DFT results

| crystal | symmetry | theory | result | experiment |
|---|---|---|---|---|
| gamma-Ca3(PO4)2 | - | DFT-HSE06 | calculated minimum direct band gap 7.45 eV; D_calc 3.45 g cm⁻³; decomposition energy (negative if stable) 34 meV/atom | density 3.469 g/cm³ (γ (tuite structure), synthetic, X-ray density) |
| B2AsP | #122 | HSE06+D3 | mean atomic volume 12 Å³/atom | - |
| Zn5Al18O32 (zinc aluminum oxide) | #160 | DFT-HSE06 | E_form -2.9 eV per atom | - |
| LiSb(PO4)2 | #12 | DFT-r2SCAN | E_form -2.1 eV per atom | - |